DFT results

Within PBEsol+D3(BJ), AsClTe (space group P3m1) (remark: without LO-TO splitting) is found to have a highest Γ-point phonon frequency of 252 cm⁻¹. Ni3O (space group P6322) was studied in GGA-PBEsol (remark: without LO-TO splitting), where its highest Γ-point phonon frequency equals 426 cm⁻¹. Within Stillinger-Weber (force field), HgCd2S2Se (space group R3m) (remark: without LO-TO splitting) is found to have a highest Γ-point phonon frequency of 369 cm⁻¹. IrNi2Si4 (space group R-3m) was studied in GFN1-xTB (tight binding) (remark: without LO-TO splitting), where its highest Γ-point phonon frequency equals 339 cm⁻¹. Li2YbGdF8 (space group I-4) was studied in SevenNet-0 (machine-learned potential) (remark: without LO-TO splitting), where its highest Γ-point phonon frequency equals 402 cm⁻¹. Within MACE-MPA-0 (machine-learned potential), Mo3Ta3W2 (space group Pmmm) (remark: without LO-TO splitting) is found to have a highest Γ-point phonon frequency of 221 cm⁻¹. CeRuSbO (space group P4/nmm) was studied in GGA-PBEsol (remark: without LO-TO splitting), where its highest Γ-point phonon frequency equals 343 cm⁻¹. Hg2SnTe4Zn (space group R3m) was studied in GGA-PBEsol (remark: without LO-TO splitting), where its highest Γ-point phonon frequency equals 170 cm⁻¹. Ge2ZnS2Te (space group P-3m1) was studied in MACE-MPA-0 (machine-learned potential) (remark: without LO-TO splitting), where its highest Γ-point phonon frequency equals 228 cm⁻¹. L12 Al3Y (space group Pm-3m) was studied in r²SCAN (remark: without LO-TO splitting), where its highest Γ-point phonon frequency equals 304 cm⁻¹. Within EAM (force field), AlW8 (space group I4/mmm) (remark: without LO-TO splitting) is found to have a highest Γ-point phonon frequency of 300 cm⁻¹. Cu4SSn2Te5 (space group Cm) was studied in MACE-MPA-0 (machine-learned potential) (remark: without LO-TO splitting), where its highest Γ-point phonon frequency equals 244 cm⁻¹. CdHgMg2Se4 (space group I-42m) was studied in LDA (remark: without LO-TO splitting), where its highest Γ-point phonon frequency equals 292 cm⁻¹. Within SevenNet-0 (machine-learned potential), AgLa4Ni8PdSb6 (space group I-42m) (remark: without LO-TO splitting) is found to have a highest Γ-point phonon frequency of 232 cm⁻¹. Sb3GaN4 (space group P3m1) was studied in GGA-PBEsol (remark: without LO-TO splitting), where its highest Γ-point phonon frequency equals 655 cm⁻¹. C4H12P10S8 (space group P-1) (at 2 GPa) was studied in PET-MAD-S 1.6+D3(BJ) (machine-learned potential) (remark: doubtful: it relaxed to a cell whose proportions differ from the given one's by over 8%; without LO-TO splitting), where its highest Γ-point phonon frequency equals 2690 cm⁻¹. EuNi2In2 (space group C2/m) was studied in HSE (remark: without LO-TO splitting), where its highest Γ-point phonon frequency equals 216 cm⁻¹. AuInGeSe4 (space group I-4) was studied in GAM (remark: without LO-TO splitting), where its highest Γ-point phonon frequency equals 244 cm⁻¹. Hf2N2BrI (space group Pmm2) was studied in PET-OMAD-S+D3(BJ) (machine-learned potential) (remark: without LO-TO splitting), where its highest Γ-point phonon frequency equals 676 cm⁻¹. LiRbSe (space group P4/nmm) (+2.4% uniaxial strain along [100], other dimensions held) was studied in PET-OMat-S+D3(BJ) (machine-learned potential) (remark: without LO-TO splitting), where its highest Γ-point phonon frequency equals 350 cm⁻¹. Within PET-OMat-S (machine-learned potential), Mn2Au5Si (space group Pbam) (remark: without LO-TO splitting) is found to have a highest Γ-point phonon frequency of 244 cm⁻¹. Within LDA, Al3PtAu2 (space group P4/mmm) (remark: without LO-TO splitting) is found to have a highest Γ-point phonon frequency of 315 cm⁻¹. Mo10W (space group C2/m) was studied in PET-OMat-S (machine-learned potential) (remark: without LO-TO splitting), where its highest Γ-point phonon frequency equals 252 cm⁻¹. Within PET-OMat-S+D3(BJ) (machine-learned potential), C8H18N2O4 (space group C2/m) (at 4.5 GPa) (remark: without LO-TO splitting) is found to have a highest Γ-point phonon frequency of 3109 cm⁻¹. CMgMoTi (space group P6_3mc) was studied in GGA-PBEsol (remark: without LO-TO splitting), where its highest Γ-point phonon frequency equals 688 cm⁻¹. MgSe3Sr2 (space group Immm) was studied in PET-OMat-S (machine-learned potential) (remark: without LO-TO splitting), where its highest Γ-point phonon frequency equals 202 cm⁻¹. Within MACE-MPA-0 (machine-learned potential), Ge3InO (space group Cmcm) (remark: without LO-TO splitting) is found to have a highest Γ-point phonon frequency of 183 cm⁻¹. Within EAM (force field), Co2FeNi (space group P4/mmm) (remark: without LO-TO splitting) is found to have a highest Γ-point phonon frequency of 310 cm⁻¹. CuErGe (space group P6_3/mmc) was studied in PET-OMat-S (machine-learned potential) (remark: without LO-TO splitting), where its highest Γ-point phonon frequency equals 240 cm⁻¹. Within MACE-MPA-0 (machine-learned potential), As2NiSrW (space group I-4m2) (remark: without LO-TO splitting) is found to have a highest Γ-point phonon frequency of 191 cm⁻¹. AgPS2 (space group P4mm) was studied in PBEsol+D3(BJ) (remark: without LO-TO splitting), where its highest Γ-point phonon frequency equals 478 cm⁻¹. Ta3Cr7FeAl (space group P3m1) was studied in SevenNet-0 (machine-learned potential) (remark: without LO-TO splitting), where its highest Γ-point phonon frequency equals 315 cm⁻¹.